DFT results

Crystal, Space group, System, Method, γ_surf [J m-2]
KRh2Sb2, I4/mmm, "(001) surface, another cut", r2SCAN+rVV10, 0.55
LaPdSb (lanthanum palladium antimonide), "P6_3mc, #186", (10-13) facet, r2SCAN+rVV10, 1.26
BaSrAlGe, P3m1, (0001) surface, r2SCAN+rVV10, 0.34
Na2CoIrS4, P-3m1, "(0001) surface, no spin", r2SCAN+rVV10, 0.88
magnesium orthosilicate, "Fd-3m, #227", "(100) facet, alternate slab termination", r2SCAN, 1.61
LuPd2Ge2 (lutetium palladium germanide), "I4/mmm, #139", (103) facet, r2SCAN+rVV10, 1.21
samarium cobaltite, "Pnma, #62", "(010) facet, without spin polarization", r2SCAN, 1.71
BaPtCu, P63/mmc, (10-12) surface, r2SCAN, 0.70